Ba1 Mg2 O3 (No. 71), at 2 GPa by WC -> mean atomic volume 13 A^3/atom
C1 Ge1 (No. 12) by GFN1-xTB (tight binding) -> mean atomic volume 13 A^3/atom
B1 Cl1 Se1 (No. 38), +1% uniaxial strain along [010] by PET-OMAD-S+D3(BJ) (machine-learned potential) (remark: doubtful: it relaxed to a cell whose proportions differ from the given one's by over 8%; without LO-TO splitting) -> highest optical phonon frequency at Γ 990 cm^-1
B2 In1 Se1 Zr4 (No. 187) by SevenNet-0 (machine-learned potential) -> lowest ω<sub>opt</sub>(Γ) (< 0 if imaginary) 55.32 cm^-1